With DFT (r2SCAN), we obtain for LuCuSi (P63/mmc) a formation energy of -0.68 eV per atom.
With DFT (r2SCAN), we obtain for rhombohedral LuNaS₂ (R-3m, no. 166) a formation energy of -2.11 eV per atom.
Calculations on monoclinic Nd₂O₆PtZn (P2₁/c, no. 14) with DFT (r2SCAN) yield a formation energy of -2.42 eV per atom.
With DFT (r2SCAN), we obtain for orthorhombic BiSc₄Se₂ (Cmcm, no. 63) a formation energy of -1.28 eV per atom.
Calculations on K3Ta(O2)4 (I-42m) with DFT (PBEsol) yield a formation energy of -1.49 eV per atom.
With DFT (r2SCAN), we obtain for tetragonal CuLaOS (P4/nmm, no. 129) a formation energy of -2.28 eV per atom.
Calculations on rhombohedral BiGeTe₃ (R-3, no. 148) with vdW-DF-cx yield a formation energy of -0.13 eV per atom.
Calculations on monoclinic La₂MgNiO₆ (C2/m, no. 12) with r2SCAN+U yield a formation energy of -2.83 eV per atom.
With DFT (r2SCAN), we obtain for SrPbO2 (P21/m) a formation energy of -2.09 eV per atom.
Calculations on cubic Nb₈O₂₄Sr₅ (Pm-3m, no. 221) with DFT (r2SCAN) yield a formation energy of -3.10 eV per atom.
With DFT (r2SCAN), we obtain for orthorhombic GeNbRh (Pnma, no. 62) a formation energy of -0.68 eV per atom.
Calculations on orthorhombic CoRe₅ (Cmmm, no. 65) with DFT (r2SCAN) yield a formation energy of 0.10 eV per atom.
Calculations on trirutile Al₂O₆Te with r2SCAN+U+rVV10 yield a formation energy of -2.49 eV per atom.
With r2SCAN+rVV10, we obtain for Ta5Te2 (I4/mmm) (no spin) a formation energy of -0.22 eV per atom.
With DFT (r2SCAN), we obtain for tetragonal AgInZr₂ (P4/mmm, no. 123) a formation energy of -0.22 eV per atom.
With DFT (r2SCAN), we obtain for monoclinic MgN₆Zr₅ (C2/m, no. 12) a formation energy of -1.84 eV per atom.